First-principles data

| crystal | system | method | remark | energy of the most strongly bound state found (relative to the separated reactants) [eV] | reaction energy (from the most strongly bound state found to the separated products) [eV] |
|---|---|---|---|---|---|
| α-AlF3(01-12) at the pentacoordinated surface site | ligand transfer F* + AlCl(CH3)2 → CH3* + AlFCl(CH3), which hands CH3 to a top Al atom (originally bonded to 5 F), 1.92 nm² cell | ωB97M-V//r2SCAN+rVV10 | not checked against measurements | -2.22 | 3.07 |
| ZnF2 (110) | ligand transfer F* + GaCl3 → Cl* + GaFCl2, which hands Cl to a top Zn atom (originally bonded to 5 F), 1.65 nm² cell | RPBE//r2SCAN+rVV10 | not checked against measurements | -0.45 | 0.70 |
| fluorinated w-ZnO(10-10) (11.9 F/nm²) | ligand transfer F* + SnCl2 → Cl* + SnFCl, which hands Cl to a top Zn atom (originally bonded to 4 F and 1 O), 1.34 nm² cell | RPBE//r2SCAN+rVV10 | not checked against measurements; the surface is metastable, as it has a lower form | -0.35 | 0.20 |
| fluorinated m-ZrO2(-111), F areal density 18.0 × 10¹⁴ cm⁻² | ligand transfer F* + AlCl2(CH3) → Cl* + AlFCl(CH3), which hands Cl to a top Zr atom (originally bonded to 5 F and 3 O), 1.33 nm² cell | rev-vdW-DF2//r2SCAN+rVV10 | not checked against measurements; the starting site has a lower form; the surface is metastable, as it has a lower form | -1.44 | 1.57 |
| ScF3(100) (5-fold-coordinated site) | ligand transfer F* + BBr3 → Br* + BFBr2, which hands Br to a top Sc atom (originally bonded to 5 F), 1.62 nm² cell | HSE06-D3(BJ)//r2SCAN+rVV10 | not checked against measurements | -2.27 | 1.59 |
| fluorinated alpha-Al2O3(0001), 10.2 F/nm² | ligand transfer F* + BCl3 → Cl* + BFCl2, which hands Cl to a top Al atom (originally bonded to 2 O and 2 F), 1.37 nm² cell | rev-vdW-DF2//r2SCAN+rVV10 | not checked against measurements; the starting site has a lower form | -0.69 | 0.34 |
| HfF4 (100) | ligand transfer F* + BCl3 → Cl* + BFCl2, which hands Cl to a top Hf atom (originally bonded to 6 F; already with 1 Cl in place of as many F), 1.52 nm² cell | ωB97M-V//r2SCAN+rVV10 | not checked against measurements | -1.07 | 0.92 |
| CaF2(111) | ligand transfer F* + BCl3 → Cl* + BFCl2, which hands Cl to a top Ca atom (originally bonded to 7 F), 1.52 nm² cell | rev-vdW-DF2//r2SCAN+rVV10 | not checked against measurements | -1.71 | 1.05 |